{"formula": "SnSi2Ge2", "sg": "Cm", "xc": "SOGGA", "ΔHf [eV per atom]": 0.06}
{"formula": "ordered CsCdBr₀.₅Cl₂.₅", "sg": "Cm, #8", "xc": "PBEsol", "ΔHf [eV per atom]": -1.50}